Simulation summary

formula	space group	method	remark	highest zone-center phonon frequency [cm-1]
GaBPAs	R3m	MACE-MPA-0 (machine-learned potential)	without LO-TO splitting	456